{"compound": "tetragonal ScMnRh6", "space_group": "No. 123", "method": "DFT-r2SCAN", "theoretical band gap [eV]": 0.00}
{"compound": "SrRuSi2", "space_group": "P21/m", "method": "DFT-r2SCAN", "field gradient Vzz (Sr) [×10²¹ V/m²]": -0.64, "field gradient's asymmetry (Sr)": 0.61, "quadrupole coupling size (Sr) [MHz]": 4.73, "highest NQR line (Sr) [MHz]": 0.763, "field gradient Vzz (Ru) [×10²¹ V/m²]": 3.61, "field gradient's asymmetry (Ru)": 0.37}
{"compound": "orthorhombic Pd8ZnSb2", "space_group": "No. 71", "method": "DFT-r2SCAN", "permittivity at 633 nm (ε1)": -8.8, "permittivity at 633 nm (ε2)": 20}
{"compound": "orthorhombic Na2H2P2O7", "space_group": "No. 70", "method": "r²SCAN with spin–orbit coupling", "valence spin splitting [meV]": 0.00, "valence spin splitting coefficient α [eV Å]": 0.00, "conduction spin splitting [meV]": 0.00, "conduction spin splitting coefficient α [eV Å]": 0.00}
{"compound": "Fe2Pd3Pt2", "space_group": "C2/m", "method": "DFT-r2SCAN", "nearest neighbours (Fe–Pt) [Å]": 2.60, "nearest neighbours (Fe–Pd) [Å]": 2.62}
{"compound": "rhombohedral Mg4PdAg2Au", "space_group": "No. 166", "method": "DFT-r2SCAN", "unscreened plasma energy of free electrons [eV]": 7.38, "least unscreened plasma energy over polarisations [eV]": 6.74, "lowest plasmon [eV]": 7.75, "plasmonic quality −ε1/ε2 at 633 nm": 1.1, "sunlight absorbed by an opaque piece [%]": 18, "daylight through a 10 nm film [%]": 27}
{"compound": "tetragonal Zr5Si2As", "space_group": "No. 140", "method": "DFT-r2SCAN", "states at the Fermi level per eV per atom of its element (Zr 4d)": 1.07, "states at the Fermi level per eV per atom of its element (Si 3p)": 0.19, "states at the Fermi level per eV per atom of its element (As 4s)": 0.016, "states at the Fermi level per eV per atom of its element (As 4p)": 0.081}
{"compound": "Ta4AlGe", "space_group": "P4/mcc", "method": "DFT-r2SCAN", "field gradient Vzz (Ta) [×10²¹ V/m²]": 11.6, "field gradient's asymmetry (Ta)": 0.10, "quadrupole coupling size (Ta) [MHz]": 893, "highest NQR line (Ta) [MHz]": 191, "field gradient Vzz (Al) [×10²¹ V/m²]": 1.53, "field gradient's asymmetry (Al)": 0.00}
{"compound": "cubic K2ThTeO6", "space_group": "No. 225", "method": "r²SCAN with spin–orbit coupling", "r2SCAN gap with the coupling [eV]": 3.98}
{"compound": "orthorhombic CaLaCuTe3", "space_group": "No. 63", "method": "r²SCAN+rVV10", "mean electron mass [electron masses]": 0.69}
{"compound": "cubic Ti4O3N", "space_group": "No. 221", "method": "DFT-r2SCAN", "bulk modulus [GPa]": 230}
{"compound": "triclinic TlSeS2", "space_group": "No. 1", "method": "r²SCAN+rVV10 shifted to the HSE06 gap", "refractive index at 589 nm (at 12° from a)": 3.10, "refractive index at 589 nm (at 37° from c)": 3.40, "refractive index at 589 nm (at 28° from b)": 4.18}
{"compound": "monoclinic CuZnP4O12", "space_group": "No. 15", "method": "r²SCAN+U", "largest spin moment within a sphere [μB]": 0.80, "mean spin splitting in the top 1 eV of filled states [eV]": 0.023, "mean spin splitting in the bottom 1 eV of empty states [eV]": 0.003, "best other order less best altermagnet [meV per magnetic atom]": 0.0}
{"compound": "monoclinic Sr3La2UAs6", "space_group": "No. 12", "method": "r²SCAN with spin–orbit coupling", "valence spin splitting [meV]": 0.00, "valence spin splitting coefficient α [eV Å]": 0.00, "conduction spin splitting [meV]": 0.00, "conduction spin splitting coefficient α [eV Å]": 0.00}
{"compound": "orthorhombic TiBi2", "space_group": "No. 70", "method": "DFT-r2SCAN", "elastic constant (C44) [GPa]": 33.5, "elastic constant (C55) [GPa]": 55.1, "elastic constant (C66) [GPa]": 32.1}
{"compound": "monoclinic Ca2(O2)Br3", "space_group": "No. 12", "method": "r²SCAN+rVV10", "mean electron mass [electron masses]": 19.00}
{"compound": "monoclinic La2In3Ge2", "space_group": "No. 12", "method": "DFT-r2SCAN", "states at the Fermi level [per eV per atom]": 0.37}
{"compound": "tetragonal AuSi2As4", "space_group": "No. 121", "method": "DFT-r2SCAN", "mean Bader charge (Au) [e]": -0.21, "mean Bader charge (Si) [e]": 1.22, "mean Bader charge (As) [e]": -0.56}
{"compound": "monoclinic Na2OsBr6", "space_group": "No. 14", "method": "r²SCAN+rVV10", "distance to the next valence band of its spin [eV]": 0.00}
{"compound": "rhombohedral NaTlPb2Cl6", "space_group": "No. 146", "method": "DFT-HSE06", "theoretical band gap [eV]": 4.17}
{"compound": "rhombohedral Y2PSe", "space_group": "No. 166", "method": "DFT-r2SCAN", "colour CIELAB (L*)": 46, "colour CIELAB (a*)": -8, "colour CIELAB (b*)": -18, "colour CIELAB (C*)": 19}
{"compound": "orthorhombic Ca2CuAl2", "space_group": "No. 71", "method": "DFT-r2SCAN", "energy of formation [eV per atom]": -0.25}
{"compound": "triclinic PbCu2(SeO3)3", "space_group": "No. 2", "method": "DFT-HSE06", "theoretical least direct gap [eV]": 3.42, "theoretical band gap with spin-orbit coupling [eV]": 3.34}
{"compound": "hexagonal Ba2Cu6As3", "space_group": "No. 189", "method": "DFT-r2SCAN", "wavelength (dip in reflectance) [nm]": 540, "reflectance (dip in reflectance) [%]": 37}
{"compound": "tetragonal Ni2RhPt", "space_group": "No. 123", "method": "DFT-r2SCAN", "interband ε2 (0.5 eV)": 108, "interband ε2 (0.75 eV)": 62, "interband ε2 (1 eV)": 42, "interband ε2 (1.25 eV)": 39, "interband ε2 (1.5 eV)": 37, "interband ε2 (2 eV)": 25}
{"compound": "PbCoPaO5", "space_group": "C2/c", "method": "r²SCAN+U shifted to the HSE06 gap", "onset of direct absorption at 1 per μm [eV]": 2.87, "theoretical onset above band gap [eV]": 0.12, "onset of direct absorption at 10 per μm [eV]": 3.45, "direct absorption at 589 nm [per μm]": 0.00, "efficiency of an ideal solar cell 0.5 μm thick by direct absorption [%]": 5.2}
{"compound": "Na2C6O6S2Cl4·2H2O", "space_group": "P21/c", "method": "r²SCAN+rVV10", "mean Bader charge (Na) [e]": 0.90, "mean Bader charge (H) [e]": 0.62, "mean Bader charge (C) [e]": 0.08, "mean Bader charge (O) [e]": -1.37, "mean Bader charge (S) [e]": 3.48, "mean Bader charge (Cl) [e]": -0.17}
{"compound": "MoCrMn", "space_group": "Imma", "method": "DFT-r2SCAN", "electrons per atom (filled shells, Mo 4d)": 5.3, "band centre from the Fermi level (filled shells, Mo 4d) [eV]": -2.44, "electrons per atom (filled shells, Cr 3d)": 5.2, "band centre from the Fermi level (filled shells, Cr 3d) [eV]": -2.33, "electrons per atom (filled shells, Mn 3d)": 5.8, "band centre from the Fermi level (filled shells, Mn 3d) [eV]": -2.56}
{"compound": "orthorhombic C5H5Cs", "space_group": "No. 62", "method": "r²SCAN+rVV10", "elastic constant (C11) [GPa]": 28.2, "elastic constant (C12) [GPa]": 9.8, "elastic constant (C13) [GPa]": 7.5, "elastic constant (C22) [GPa]": 24.8, "elastic constant (C23) [GPa]": 5.5, "elastic constant (C33) [GPa]": 20.0}
{"compound": "C12H12Br2CdN2", "space_group": "C2/c", "method": "r²SCAN+rVV10", "density [g/cm³]": 2.32}
{"compound": "monoclinic Ag4Au3In2", "space_group": "No. 12", "method": "DFT-r2SCAN", "bulk modulus [GPa]": 107}
{"compound": "CaAg2Au4Ga", "space_group": "R-3m", "method": "DFT-r2SCAN", "energy of formation [eV per atom]": -0.29}